According to r²SCAN+U, YbFeTeO₆ (space group P3̄1c) has a minimum Te–O interatomic distance of 1.93 Å, a minimum Fe–O interatomic distance of 2.02 Å and a minimum Yb–O interatomic distance of 2.27 Å.

According to r²SCAN+U, V₃O₅F₃ (space group Cc) has a minimum V–O interatomic distance of 1.64 Å and a minimum V–F interatomic distance of 1.89 Å.

At the r2SCAN level, dipotassium carbonate (K₂CO₃) (space group P2₁/c) shows a minimum C–O interatomic distance of 1.29 Å and a minimum K–O interatomic distance of 2.62 Å.

At the r2SCAN level, YHS (space group P6̄m2) shows a minimum Y–H interatomic distance of 2.16 Å and a minimum Y–S interatomic distance of 2.86 Å.

According to r2SCAN, Ba₆PdAu₂ (space group Pnnm) has a minimum Ba–Pd interatomic distance of 3.17 Å and a minimum Ba–Au interatomic distance of 3.29 Å.

At the r2SCAN level, Y₂Ni₄InGe₃ (space group P4̄m2) shows a minimum Ni–Ge interatomic distance of 2.30 Å, a minimum Ni–In interatomic distance of 2.50 Å and a minimum Y–Ge interatomic distance of 3.10 Å.

According to r2SCAN, Cr₃Pd₁₃ (space group Amm2) has a minimum Cr–Pd interatomic distance of 2.69 Å and a first-neighbor distance r(Pd–Pd) of 2.70 Å.

At the r2SCAN level, La₂Co₃ (space group Immm) shows a first-neighbor distance r(Co–Co) of 2.38 Å and a minimum La–Co interatomic distance of 2.98 Å.